DFT results

Formula & Method & Remark & Result & experiment \\
\hline
fcc Cu(100) deposited on monoclinic LuNbO$_4$(010) & r²SCAN+rVV10 & this method failed a lab check: work of separation & separation work 0.83 J m⁻² & - \\
α-Ga(001) deposited on tetragonal BaO$_2$(001) & r²SCAN+rVV10 & this method failed a lab check: work of separation & separation work 2.75 J m⁻² & - \\
P6422 TaSi2(10-10) on Pnma Ca3AsN(100) & r²SCAN+rVV10 & this method failed a lab check: work of separation & separation work 2.53 J m⁻² & - \\
hexagonal Zr$_5$Si$_3$(10$\bar{1}$0) deposited on cubic La$_2$Hf$_2$O$_7$(110) & r²SCAN+rVV10 & this method failed a lab check: work of separation & separation work 1.53 J m⁻² & - \\
Au(111)–C(110) (diamond structure) interface & r²SCAN+rVV10 & this method failed its lab check & ideal work of separation (W$_{sep}$) 1.93 J m⁻²; work of adhesion W$_{ad}$ (at most 2γ_metal) 1.93 J m⁻²; contact angle θ 55 degrees & Au on C (diamond): work of adhesion 0.12 J/m² (liquid metal, contact angle) \\
Imma SiB3(110) on P42/mmc PtS(110) & r²SCAN+rVV10 & - & separation work 2.56 J m⁻²; shortest nearest-neighbour distance across the interface 1.88 angstrom; dipole-induced potential shift at the interface -1.02 eV & - \\
tetragonal CrO$_2$(100) deposited on cubic ScAl$_3$(100) & r²SCAN+rVV10 & - & separation work 3.75 J m⁻²; shortest nearest-neighbour distance across the interface 1.74 angstrom; ΔΦ (CrO$_2$ relative to ScAl$_3$) 2.03 eV & - \\
P63/mmc WSe2(0001) on I4/mmm Bi2O2Se(112) & r²SCAN+rVV10 & - & separation work 0.39 J m⁻²; shortest nearest-neighbour distance across the interface 3.36 angstrom; dipole-induced potential shift at the interface -0.02 eV & - \\
trigonal Sb$_2$Te(0001) deposited on orthorhombic Ag$_2$GeS$_3$(010) & r²SCAN+rVV10 & this method failed a lab check: work of separation & separation work 0.34 J m⁻² & - \\
tetragonal TiAl(110) deposited on monoclinic ZrO$_2$(111) & r²SCAN+rVV10 & this method failed a lab check: work of separation & separation work 1.73 J m⁻² & - \\
cubic YIr$_2$(111) deposited on tetragonal CoPt(101) & r²SCAN+rVV10 & - & separation work 3.78 J m⁻²; shortest nearest-neighbour distance across the interface 2.50 angstrom; ΔΦ (YIr$_2$ relative to CoPt) -1.60 eV & - \\
Pm-3m YAg(100) on I4/mcm Co2B(211) & r²SCAN+rVV10 & - & separation work 3.97 J m⁻²; shortest nearest-neighbour distance across the interface 2.60 angstrom; ΔΦ (YAg relative to Co$_2$B) -1.72 eV & - \\
orthorhombic BaSiO$_3$(001) deposited on hexagonal BN(0001) & r²SCAN+rVV10 & - & separation work 0.36 J m⁻²; shortest nearest-neighbour distance across the interface 2.78 angstrom; dipole-induced potential shift at the interface 0.01 eV & - \\
Mo(110) on TaN(11−20) (ε-TaN structure) & r²SCAN+rVV10 & - & ideal work of separation (W$_{sep}$) 3.65 J m⁻²; work of adhesion W$_{ad}$ (at most 2γ_metal) 3.65 J m⁻²; contact angle θ 85 degrees; interfacial separation 1.84 angstrom & - \\
β-WP$_2$(111) deposited on orthorhombic Te$_2$SO$_7$(110) & r²SCAN+rVV10 & this method failed a lab check: work of separation & separation work 1.14 J m⁻² & - \\
cubic DyH$_2$(111) deposited on orthorhombic RuB$_2$(100) & r²SCAN+rVV10 & - & separation work 2.66 J m⁻²; shortest nearest-neighbour distance across the interface 1.30 angstrom; ΔΦ (DyH$_2$ relative to RuB$_2$) -1.99 eV & - \\
MAX-phase Ti$_2$AlN(0001) deposited on cubic Fe(111) & r²SCAN+rVV10 & - & separation work 4.29 J m⁻²; shortest nearest-neighbour distance across the interface 2.24 angstrom; ΔΦ (Ti$_2$AlN relative to Fe) 1.08 eV & - \\
cubic KMgF$_3$(110) deposited on α-Li$_3$N(10$\bar{1}$0) & r²SCAN+rVV10 & - & separation work 0.41 J m⁻²; shortest nearest-neighbour distance across the interface 1.89 angstrom; dipole-induced potential shift at the interface -0.07 eV & - \\
hexagonal Cr$_2$AlC(0001) deposited on cubic Li$_2$AgSb(110) & r²SCAN+rVV10 & this method failed a lab check: work of separation & separation work 2.60 J m⁻² & - \\
scheelite-type HfGeO$_4$(001) deposited on cubic InSb(100) & r²SCAN+rVV10 & - & separation work 0.35 J m⁻²; shortest nearest-neighbour distance across the interface 2.48 angstrom; dipole-induced potential shift at the interface -0.21 eV & - \\
R-3m Sb(0001) on Cmcm LaRh(001) & r²SCAN+rVV10 & - & separation work 1.83 J m⁻²; shortest nearest-neighbour distance across the interface 2.56 angstrom; ΔΦ (Sb relative to LaRh) 1.20 eV & - \\
tetragonal VNi$_3$(101) deposited on hexagonal ZnS(10$\bar{1}$0) [4H polytype] & r²SCAN+rVV10 & this method failed a lab check: work of separation & separation work 2.24 J m⁻² & - \\
C2/m SrBi2O4(100) on C2/m AlNbO4(110) & r²SCAN+rVV10 & - & separation work 0.88 J m⁻²; shortest nearest-neighbour distance across the interface 1.96 angstrom; dipole-induced potential shift at the interface -2.45 eV & - \\
hexagonal PtSb(10$\bar{1}$0) deposited on rhombohedral Sb(0001) & r²SCAN+rVV10 & - & separation work 0.49 J m⁻²; shortest nearest-neighbour distance across the interface 2.82 angstrom; ΔΦ (PtSb relative to Sb) 0.39 eV & - \\
K(110)–B-terminated ScB$_2$(0001) (aluminium diboride structure) interface & r²SCAN+rVV10 & - & ideal work of separation (W$_{sep}$) 1.73 J m⁻²; work of adhesion W$_{ad}$ (at most 2γ_metal) 0.26 J m⁻²; contact angle θ 0 degrees; interfacial separation 2.41 angstrom & - \\
rhombohedral Sb(01$\bar{1}$5) deposited on orthorhombic W$_2$C(010) & r²SCAN+rVV10 & - & separation work 2.44 J m⁻²; shortest nearest-neighbour distance across the interface 2.27 angstrom; ΔΦ (Sb relative to W$_2$C) -0.58 eV & - \\
P-3m1 La2O2Se(01-11) on Pnma Cs2S(001) & r²SCAN+rVV10 & - & separation work 0.37 J m⁻²; shortest nearest-neighbour distance across the interface 3.05 angstrom; dipole-induced potential shift at the interface 1.30 eV & - \\
CsCl-type NdCd(110) deposited on monoclinic Y$_2$Si$_2$O$_7$(110) & r²SCAN+rVV10 & this method failed a lab check: work of separation & separation work 1.14 J m⁻² & - \\
R-3 ZnGeO3(0001) on R-3m Bi2Te3(0001) & r²SCAN+rVV10 & - & separation work 0.40 J m⁻²; shortest nearest-neighbour distance across the interface 2.93 angstrom; dipole-induced potential shift at the interface 0.57 eV & - \\
Bi(0001)–V-terminated V$_2$AlC(0001) (211 MAX structure) interface & r²SCAN+rVV10 & - & ideal work of separation (W$_{sep}$) 1.73 J m⁻²; contact angle θ 0 degrees; interfacial separation 2.46 angstrom & - \\
hexagonal MnSb(10$\bar{1}$0) deposited on Heusler Co$_2$MnGe(110) & r²SCAN+rVV10 & - & separation work 2.31 J m⁻²; shortest nearest-neighbour distance across the interface 2.50 angstrom; ΔΦ (MnSb relative to Co$_2$MnGe) 0.00 eV & - \\
zinc-blende ZnTe(110) deposited on cubic CaO(100) & r²SCAN+rVV10 & - & separation work 0.36 J m⁻²; shortest nearest-neighbour distance across the interface 1.98 angstrom; dipole-induced potential shift at the interface 1.91 eV & - \\